Calculated properties

vdW-DF3-opt1 predicts that neutral S on the Mo site (SMo) (next to 2 S, 2 Se and 2 Te) in triclinic ordered MoS$_{0.25}$Se$_{0.75}$Te (P1, #1) (24-atom cell, μ$_i$ = μ$_i$(pure element)) (remark: doubtful: it includes the strain energy of another functional's geometry) has a ΔE$_f$ of 3.73 eV.

DFT-HSE06 predicts that neutral P on the N site (PN) (site 3 of 4) in monoclinic CaP$_2$N$_4$ (Cc, #9) (28-atom cell, μ$_i$ = μ$_i$(pure element)) (remark: doubtful: it includes the strain energy of another functional's geometry) has a ΔE$_f$ of 4.22 eV.